First-principles data

## BiSbTe$_{3}$ (#160), 2D slab, 1L
HSE06 results
calculated E$_{g}$ (direct): 1.382 eV

## RuNi (C2/m), (100) surface, 4.2 Å film
LDA results
work function φ: 5.35 eV

## ZrTiSi$_{2}$ (#11), (100) surface plane, thickness t = 10.3 Å
r2SCAN results
DOS near E$_{F}$ (about ±0.2 eV): 0.520 states/eV per atom

## IrMoO$_{5}$ (#38), (010) surface plane, thickness t = 9.9 Å
PBE results
E$_{surf}$: 0.62 J m⁻²